First-principles data

C at the O position in monoclinic ZrO2 (charge -1, spin 1/2, on the O site with 4 Zr at a mean 2.21 Å, about C1 symmetry, nucleus: Zr with 6 O at 2.10 to 2.25 Å and 1 C at 2.24 Å, 2.24 Å from the atom with the most spin) was studied in PBEsol on HSE06 geometries (remark: this charge is never the stable one; the isotropic part is numerically unsure by about 3 MHz; the isotropic part lacks core polarization), where its isotropic ⁹¹Zr HFCC equals 8.40 MHz.